* NaBa3RuO6 (R-3c, #167): r²SCAN net spin moment 0.0 μB per atom
* SrIrO4 (C2/c, #15): r²SCAN net spin moment 0.0 μB per atom
* CaRuO4 (P-1): r²SCAN net spin moment 0.0 μB per atom
* Gd2Si2O7 (P21/c, #14): r²SCAN net spin moment 0.0 μB per atom
* AgRu(PO4)2 (C2/m, #12): r²SCAN net spin moment 0.0 μB per atom
* 1212-type TlBa2YCu2O7: r²SCAN net spin moment 0.0 μB per atom
* SrCoF6 (C2/m, #12): r²SCAN+U net spin moment 0.0 μB per atom
* Ti3PdAu (I4mm, #107): r²SCAN net spin moment 0.0 μB per atom
* YBiNi2O6 (R3, #146): r²SCAN+U net spin moment 0.0 μB per atom
* Ba2ScWO6 (R-3m, #166): r²SCAN+U net spin moment 0.0 μB per atom
* AgCr2Se4 (Fd-3m, #227): r²SCAN net spin moment 0.8 μB per atom
* Sr2InReO6 (P21/c, #14): r²SCAN net spin moment 0.2 μB per atom
* CaFe3O(PO4)3 (P21/m): r²SCAN+U net spin moment 0.2 μB per atom
* NiScON (P4/mmm, #123): r²SCAN net spin moment 0.0 μB per atom
* Ba4Ir2O9 (P-3m1, #164): r²SCAN net spin moment 0.3 μB per atom
* Cs2NaUCl6 (Fm-3m, #225): r²SCAN+U net spin moment 0.3 μB per atom